{"compound": "Cs2SnP2Se6", "space_group": "P21/c", "measured": "band gap 2.06 eV (monoclinic)", "method": "r²SCAN+rVV10", "calculated bandgap [eV]": 2.21}